Simulation summary

α-trisilicon tetranitride in No. 159, Ga_{Si} center (site 1 of 2), 1 in 12 by revPBE (remark: doubtful) -> net spin moment of the cell 0.500 μB, largest spin moment on one atom 0.055 μB